First-principles data

1. SnW2NbS8 (P3m1), neutral S monovacancy (site 1 of 8), 36-atom cell, from the pure elements: MACE-MPA-0 (machine-learned potential) (remark: doubtful: it includes the strain energy of another functional's geometry) formation energy E_f 3.06 eV